Computed values

- Co5RuNi6Cu3 (space group P31m): PET-OMat-S (machine-learned potential) transverse speed of sound in a polycrystal 3.019 km/s, elastic Debye temperature 448.6 K
- Ba2AuSb (space group P4/mmm), Sr substituting for Ba, 1 in 16: PBEsol density of states within about 0.4 eV of the Fermi level 0.391 states/eV per atom
- orthorhombic LaBi$_2$Sb$_2$(110) (space group Cmcm, #63), film thickness 8.8 Å: LDA work function 3.95 eV
- cubic dititanium carbide, As replacing Ti, site fraction 1/32: r²SCAN density of states within about 0.4 eV of the Fermi level 0.553 states/eV per atom
- half-Heusler HfIrAs: r²SCAN volume 18.8 Å³ per atom
- Hf4In2BN (space group P-3m1), Zn substituting for In, 1 in 8: r²SCAN density of states within about 0.4 eV of the Fermi level 0.368 states/eV per atom
- rhombohedral Ta$_2$W$_3$(10$\bar{1}$1) (space group R$\bar{3}$m, #166), film thickness 15.0 Å: r2SCAN+SOC (remark: doubtful: it includes the strain energy of another functional's geometry) surface energy 3.72 J/m²
- trigonal LaIrCoO$_6$(11$\bar{2}$0) (space group P312, #149), film thickness 7.6 Å: r²SCAN (remark: doubtful: the run may have ended in a false, metastable or unconverged electronic or spin state) work function 5.81 eV
- hexagonal lanthanum yttriate (LaYO$_3$) (space group P6/mmm, #191), (10$\bar{1}$1) surface plane, film thickness 8.1 Å: HSE12 calculated smallest direct gap 4.117 eV
- trigonal WMoSTe$_3$ (space group P3m1, #156): r2SCAN0 calculated widest gap near the Fermi level 1.165 eV, calculated gap between filled and empty levels 1.165 eV
- rhombohedral Ta$_2$PdC (space group R$\bar{3}$m, #166), neutral Pd-on-Ta antisite defect, supercell size: 28 atoms, reference: pure elements: r²SCAN formation energy 1.76 eV
- TaPt3Ni (space group C2/c), (001) surface, 8.9 Å film: HSE06 density of states within about 0.2 eV of the Fermi level 0.616 states/eV per atom
- orthorhombic NaSrRu$_2$O$_6$ (space group Pmc2$_1$, #26): r²SCAN density of states within about 0.4 eV of the Fermi level 0.204 states/eV per atom, largest spin moment on one atom 1.452 μB
- orthorhombic Ba$_5$In$_2$Sn (space group Fmmm, #69), Zn replacing Sn, site fraction 1/4: r²SCAN density of states within about 0.4 eV of the Fermi level 1.000 states/eV per atom
- monoclinic Fe$_5$Pt$_4$Pd (space group P2/m, #10): EAM (force field) (remark: without LO-TO splitting) highest zone-center phonon frequency 253 cm⁻¹
- Mg2Rh2Si (space group P4/mbm), (100) surface, 9.1 Å film: r2SCAN+SOC density of states within about 0.2 eV of the Fermi level 0.515 states/eV per atom